4H-SiC, complex formed by the Si vacancy and S replacing C (V_{Si}–S_{C}), hk pair with h on the C sublattice and k on the Si sublattice, net magnetic moment 2 μB when the charge is 0 and 1 μB when it is -1 by r2SCAN + one-dimensional multiphonon theory with HSE06 coupling (remark: the spin is unsure; from an extrapolated curve; other routes probably dominate; such values missed their lab check badly, and real capture can be far faster) -> hole trapping cross-section at room temperature, direct multiphonon mechanism, trap charge -1 before capture 3.2e-20 cm²
wurtzite GaN [P63mc], Sn on Ga's site next to interstitial H, net spin 1 μB at charge +1 and 0 μB at charge 0, in a metastable form at charge +1 by HISS + one-dimensional multiphonon theory with HSE06 coupling (remark: one charge is never the lowest (negative U); other routes probably dominate; such values missed their lab check badly, and real capture can be far faster) -> direct multiphonon-emission cross section for conduction-band electron capture at room temperature, q = +1 2.8e-16 cm²
diamond cubic Si [Fd3̄m], complex formed by S at a substitutional site and Au at a substitutional site (S_{Si}–Au_{Si}), spin-polarized, total moment 2 μB at charge state +1 and 1 μB at charge state 0 by HSE06 + one-dimensional multiphonon theory (remark: the spin is unsure; from an extrapolated curve; other routes probably dominate; such values missed their lab check badly, and real capture can be far faster) -> hole trapping cross-section at room temperature, direct multiphonon mechanism, trap charge 0 before capture 5.2e-17 cm², hole trapping cross-section at 150 K, direct multiphonon mechanism, trap charge 0 before capture 1.3e-18 cm², hole trapping cross-section at 450 K, direct multiphonon mechanism, trap charge 0 before capture 2.6e-16 cm², hole trapping coefficient at room temperature via direct multiphonon emission, trap charge state 0 prior to capture 8e-10 cm³/s, activation energy of the hole capture cross section near 300 K for charge state 0 0.12 eV